Simulation summary

the scandium gallium indium nitride Sc3GaIn2N6 (space group No. 6) was studied in PET-OMat-S (machine-learned potential) (remark: doubtful: the cell and its end members may not have kept one structure), where its mixing enthalpy with respect to P21/m Sc2InN3 and P21/m Ga2InN3 equals 44.16 meV per atom.